DFT results

r²SCAN gives CaMn6P4 (P-6m2) a Ca-site V_zz of -1.33 ×10²¹ V/m², a (V_xx − V_yy)/V_zz at the Ca site of 0.04, an abs(C_Q) for Ca of 1.31 MHz and a highest ν_NQR(Ca) of 0.281 MHz.
r²SCAN+rVV10 gives Ba₅In₄Te₄Se₇ (Imm2, No. 44) a mean atomic volume of 34.0 Å^3/atom.
HSE predicts that calcium thiosilicate (Ca₂SiS₄) (Pnma, No. 62) has a theoretical smallest direct gap of 4.25 eV and a theoretical SOC-corrected band gap of 4.25 eV.
r²SCAN gives the 193Ir Mössbauer spectrum of Ba2Ir2Sn2B (C2/m) an Ir isomer shift relative to Ir metal of 0.81 mm/s.
r²SCAN predicts that disodium hydrogen phosphite (Na₂HPO₃) (P2₁/c, No. 14) has a shear modulus of 22.0 GPa, a tensile modulus of 54.9 GPa, a Poisson coefficient of 0.25, a volumetric mass density of 2.50 g cm⁻³, a modulus of hydrostatic compression of 34.5 GPa and an A^U of 0.52.
HSE gives K₃Li₃As₂ (R-3m, No. 166) a theoretical VBM–CBM gap of 1.61 eV.
r²SCAN+rVV10 predicts that YCuSnTe₃ (P2₁/m, No. 11) has a mean atomic volume of 29.2 Å^3/atom.
r²SCAN predicts that Sn₂OBrF (Cmme, No. 67) has a DOS effective mass m_d* of the conduction band of 0.34 m0, an effective density of states for electrons at room temperature of 5e+18 cm⁻³, an energy separation between the two lowest conduction bands of 0.42 eV, a m_h* of 1.1 m0, a density of states effective mass of holes of 2.5 m0 and an effective DOS N_v (T = 300 K) of 1e+20 cm⁻³.
r²SCAN predicts that Y₅Ga₂Ge (I4/mcm, No. 140) has a stiffness coefficient c11 of 124 GPa, a stiffness coefficient c12 of 25.5 GPa, a stiffness coefficient c13 of 52.3 GPa, a stiffness coefficient c33 of 75.4 GPa, a stiffness coefficient c44 of 47.2 GPa and a stiffness coefficient c66 of 33.5 GPa.
r²SCAN gives Ti₂Zn₂Ga (Cmmm, No. 65) a color coordinate L* of 77, an a* (CIELAB colour) of 4, a color parameter b* of 2 and a chroma in the CIE L*a*b* colour space of 5.
r²SCAN+rVV10 predicts that C2H6OS (P21/c) has a DOS effective mass m_d* of the conduction band of 0.93 m0, an effective density of states for electrons at room temperature of 2.2e+19 cm⁻³, an energy separation between the two lowest conduction bands of 0.39 eV, a m_h* of 22 m0, a density of states effective mass of holes of 19 m0 and an effective DOS N_v (T = 300 K) of 2.1e+21 cm⁻³.
r²SCAN predicts that V₄W (R-3m, No. 166) has a reflectivity for light of wavelength 450 nm of 53 %, a reflectivity for light of wavelength 550 nm of 54 %, a reflectivity for light of wavelength 633 nm of 55 % and a reflectivity for light of wavelength 650 nm of 55 %.
r²SCAN shifted to the HSE06 gap predicts that Li₂Pb₃NpS₆ (C2/m, No. 12) has a static index of refraction (electronic only) of 2.74, a high-frequency dielectric constant of 7.52, a real part of the complex refractive index at 589 nm of 3.04, a double refraction at long wavelengths of 0.152, a birefringence at 589 nm of 0.223 and a direct absorption edge (α = 1 μm⁻¹) of 2.22 eV.
r²SCAN predicts that Y₃Ag₄Ge₂Si₂ (Immm, No. 71) has an ε_2 at 0.5 eV excluding the intraband (Drude) term of 38, an ε_2 at 0.75 eV excluding the intraband (Drude) term of 19, an ε_2 at 1 eV excluding the intraband (Drude) term of 14, an ε_2 at 1.25 eV excluding the intraband (Drude) term of 15, an ε_2 at 1.5 eV excluding the intraband (Drude) term of 16 and an ε_2 at 2 eV excluding the intraband (Drude) term of 18.
r²SCAN gives Ag5Au2Zn (Pbam) a real part of the dielectric function at 633 nm of -17 and an ε_2 at 633 nm of 3.1.
r²SCAN+U gives CoPt3O6 (Cmmm) a c-axis electron effective mass of 1.3 m0, an a-axis electron effective mass of 2.7 m0 and an electron effective mass along b of 4.7 m0.
r²SCAN gives Li₄MgCdSn₂ (P-4m2, No. 115) a Fermi-level density of states g(E_F) in the presence of SOC of 0.02 per eV per atom.
r²SCAN+U predicts that EuCuIn₄ (Cmcm, No. 63) has a mean Eu spin moment together with the spin it induces in its surroundings of 7.09 μB.
r²SCAN predicts that NiScIO6 (P-31c) has a mean Ni spin moment together with the spin it induces in its surroundings of 2 μB.
r²SCAN+U predicts that MgNiP₂O₇ (P2₁/c, No. 14) has a stiffness coefficient c44 of 65.9 GPa, a stiffness coefficient c55 of 66.1 GPa, a stiffness coefficient c66 of 77.2 GPa, a stiffness coefficient c15 of -16.7 GPa, a stiffness coefficient c25 of -21.3 GPa and a stiffness coefficient c35 of 3.3 GPa.
r²SCAN predicts that In₅Se (P4/mmm, No. 123) has an ε_2 at 0.5 eV excluding the intraband (Drude) term of 68, an ε_2 at 0.75 eV excluding the intraband (Drude) term of 85, an ε_2 at 1 eV excluding the intraband (Drude) term of 81, an ε_2 at 1.25 eV excluding the intraband (Drude) term of 75, an ε_2 at 1.5 eV excluding the intraband (Drude) term of 64 and an ε_2 at 2 eV excluding the intraband (Drude) term of 24.
r²SCAN gives CrNi₅As (P4/mmm, No. 123) a σ_abs/V for a small spherical nanoparticle in water at λ = 400–700 nm of 13 μm²/μm³ and a σ_abs/V for a small spherical nanoparticle in water at λ = 700–1350 nm of 3.3 μm²/μm³.
r²SCAN predicts that Ca₂LaSnO (P4/mmm, No. 123) has a shear modulus of 39.9 GPa, a tensile modulus of 99.2 GPa, a Poisson coefficient of 0.24, a volumetric mass density of 4.94 g cm⁻³, a modulus of hydrostatic compression of 64.4 GPa and an A^U of 0.25.
r²SCAN shifted to the HSE06 gap predicts that ErLu₂N₃ (P-3m1, No. 164) (remark: 4f levels left out) has a theoretical excess of the optical onset over the energy gap of 0.66 eV, a direct absorption edge (α = 10 μm⁻¹) of 1.63 eV, an α_dir(589 nm) of 20 per μm and an ideal PCE at 0.5 μm absorber thickness (direct transitions only) of 14.6 %.
r²SCAN gives Sc2Mg2AuCd3 (P-4m2) a real part of the dielectric function at 633 nm of -2.5 and an ε_2 at 633 nm of 10.
r²SCAN+rVV10 gives C₁₃H₁₂Cl₂N₄OS (P-1, No. 2) a DOS effective mass m_d* of the conduction band of 6.1 m0, an effective density of states for electrons at room temperature of 3.8e+20 cm⁻³, an energy separation between the two lowest conduction bands of 0.01 eV, a m_h* of 14 m0, a density of states effective mass of holes of 10 m0 and an effective DOS N_v (T = 300 K) of 8.3e+20 cm⁻³.
r²SCAN gives FeIr₂ (I4/mmm, No. 139) a reflectivity for light of wavelength 450 nm of 69 %, a reflectivity for light of wavelength 550 nm of 70 %, a reflectivity for light of wavelength 633 nm of 71 % and a reflectivity for light of wavelength 650 nm of 70 %.
r²SCAN+rVV10 gives Y₆SnSe₅ (C2/m, No. 12) an yttrium 4d density of states at the Fermi energy per eV per yttrium atom of 0.63, a tin 5s density of states at the Fermi energy per eV per tin atom of 0.004, a tin 5p density of states at the Fermi energy per eV per tin atom of 0.17 and a selenium 4p density of states at the Fermi energy per eV per selenium atom of 0.065.
r²SCAN predicts that cadmium selenite (CdSeO₃) (Pnma, No. 62) has an effective mass of electrons of 0.87 m0.
r²SCAN+rVV10 gives RaSr5Te6 (C2/m) a Te 5s electron count per atom (filled states) of 1.8, a centre of gravity of the occupied Te 5s states with respect to the top of the valence band of -9.57 eV, a Te 5p electron count per atom (filled states) of 5.4 and a centre of gravity of the occupied Te 5p states with respect to the top of the valence band of -1.21 eV.
r²SCAN gives Rh4GaSb (Cmcm) a nearest-neighbour bond length d(Rh–Ga) of 2.61 Å, a nearest-neighbour bond length d(Rh–Sb) of 2.61 Å and a first-neighbor distance r(Rh–Rh) of 2.64 Å.
r²SCAN gives NaOsO3 (R3) a mean atomic volume of 17.1 Å^3/atom.